First-principles data

[PBE+D3(BJ)] As2Se3, two-dimensional structure: EA = 3.8 eV
[PBE] ordered Cd0.5Zn0.5S0.5Se0.5 (11-20) surface in #160, thickness t = 8.0 Å: IP = 5.9 eV
[PBEsol] SnSSe (1 1 0) surface in #109, thickness t = 7.9 Å: EA = 5.1 eV
[PBEsol] WCrLa4O12 in #38 (remark: doubtful: the cell and its end members may not have kept one structure): alloy formation enthalpy from the I-42m parent compounds La2CrO6 and La2WO6 = 6.464 meV per atom
[MEAM (force field)] Li3Mg2 in C2/m: V/N = 21 Å3/atom
[LDA] Cu2Th in #191: theoretical electronic band gap = 0.0 eV
[PBEsol] V2AlC MAX phase in P63/mmc, Sn substituting for Al, 1 in 8: mean density of states in a window of roughly ±0.4 eV centred on EF = 0.568 states/eV per atom
[PBEsol] CoVSi in #119, neutral Va_Co, biaxially strained by -1% in the (001) plane (ordered-cell indices), supercell of 24 atoms: mean radial displacement of the defect's first coordination shell (positive outward) = -0.082 Å, maximum host-atom displacement = 0.198 Å
[r2SCAN] ordered MgSn0.5Ge0.5O3 in #146: electron band mass = 0.34 mₑ
[r2SCAN] ordered AlP0.5As0.5 (1 1 0) surface in #31, thickness t = 3.4 Å: EA = 2.9 eV
[PBE] B1 HfN: mean density of states in a window of roughly ±0.2 eV centred on EF = 0.295 states/eV per atom, ⟨vF⟩ = 11.09 10⁵ m/s
[BLYP] NbTaN (11-20) surface in #156, thickness t = 4.7 Å: WF = 2.8 eV
[r2SCAN] CoMnP in #62: mean density of states in a window of roughly ±0.4 eV centred on EF = 0.332 states/eV per atom, spin polarisation of the electronic states near the Fermi level = -28.00 %, largest single-site spin moment (m_max) = 3.088 Bohr magnetons
[PBE+D3(BJ)] ordered In0.5Ga0.25Al0.25N in #82, neutral Al_In (site 1 of 2), pure-element reservoirs, 32-atom supercell (remark: doubtful: it includes the strain energy of another functional's geometry): energy of formation = -2.5 eV
[PBE+D2] YInAlGaO6 in R3 (remark: doubtful: it includes the strain energy of another functional's geometry): alloy formation enthalpy from the R3 parent compounds YInGa2O6 and YInAl2O6 = -5.503 meV per atom
[PBEsol+D3(BJ)] beta-Si3N4, C_N (site 1 of 2), 1/16 substitution: net spin magnetization integrated over the cell = 1 Bohr magnetons, largest single-site spin moment (m_max) = 0.374 Bohr magnetons